Computed values

According to PET-MAD-S 1.6 (machine-learned potential), niobium germanide (Nb3Ge) (Cmcm, orthorhombic) has a formation energy of -0.25 eV/atom.

At the DFT (PBEsol) level, Y3La3P2S4 (Cm, monoclinic) shows a formation energy of -2.03 eV/atom.

At the optPBE-vdW level, Ni5CuAl4 intermetallic (P4/mmm, tetragonal) (remark: doubtful: it includes the strain energy of another functional's geometry) shows a formation energy of -0.52 eV/atom.

At the OFR2 level, Ta2W2Mo intermetallic (R-3m, rhombohedral) (remark: doubtful: it includes the strain energy of another functional's geometry) shows a formation energy of -0.08 eV/atom.

At the DFT (r2SCAN) level, FeCo2Pt5Ni2 (P4/mmm) shows a formation energy of -0.18 eV/atom.

At the rev-vdW-DF2 level, Mo2S2SeTe (Cm, monoclinic) shows a formation energy of -0.74 eV/atom.

At the DFT (PBEsol) level, strontium zinc fluoride (SrZn2F6) (P-31m, trigonal) shows a formation energy of -2.85 eV/atom.

At the DFT (PBEsol) level, β-B3Si shows a formation energy of -0.04 eV/atom.